First-principles data

* Mg-Pd-Zn compound MgPd₅Zn₂ (I4/mmm), (100) surface, film thickness 4.1 Å: vdW-DF-C09 (remark: doubtful: it includes the strain energy of another functional's geometry) specific surface energy 1.89 J/m2
* Mn₄CuS₈ (manganese copper sulfide) (F-43m), (001) surface, film thickness 4.6 Å: DFT (PBEsol) (remark: not the ground state) work function 5.36 eV